First-principles data

| Compound | Space group | System | Functional | Remark | Result |
|---|---|---|---|---|---|
| Al7AsSb6 | R3m | neutral Al vacancy (site 2 of 7), 42-atom cell, from the pure elements | MACE-MPA-0 (machine-learned potential) | - | formation energy 2.3 eV |
| SnPbS₂ | P4/mmm | - | LDA | - | highest zone-centre vibration of the computed cell 143.6 cm⁻¹ |
| ordered W₀.₇₅Mo₀.₂₅Se₁.₅Te₀.₅ | P3m1 | Nb-for-W substitution (Nb(W)) (site 1 of 3), site fraction 1/9 | rev-vdW-DF2 | - | lattice constant a 3.375 Å; lattice constant c 26.53 Å; mean distance from the doped site to its 6 nearest neighbours 2.666 Å; change in volume per atom 0.411 % |
| Bi₂O₂Te | I4/mmm | (101) face, t_film = 11.4 Å | r2SCAN | - | calculated band gap 0.9 eV |
| Ga₃As₂Bi | I4̄m2 | - | r2SCAN | doubtful: it includes the strain energy of another functional's geometry | formation energy -0.3 eV/atom |
| SnBi | I4̄m2 | (100) face, t_film = 9.3 Å | PBEsol | - | work function 4.2 eV |
| TiNiSi | F4̄3m | - | PBE | - | calculated band gap 0.8 eV |
| 4H-Ge | - | - | r2SCAN | - | calculated widest gap near the Fermi level 0.266 eV; calculated gap between filled and empty levels 0.266 eV |
| BaSn5 | P6/mmm | (11-20) surface, 10.7 Å film | LDA | doubtful: it includes the strain energy of another functional's geometry | surface energy 0.6 J/m2 |
| Fe₃C₂ | I4/mmm | (110) face, t_film = 6.0 Å | PBE | - | surface energy 0.7 J/m2 |
| Zn₃SO₂ | Cmc2₁ | (110) face, t_film = 15.3 Å | rev-vdW-DF2 | - | electron affinity 4.9 eV |
| ordered Mg₀.₇₅Zn₀.₂₅O | R3̄m | neutral vacant Zn site (Va(Zn)), relative to the pure elements, supercell of 32 atoms | SevenNet-0 (machine-learned potential) | - | formation energy 4.7 eV |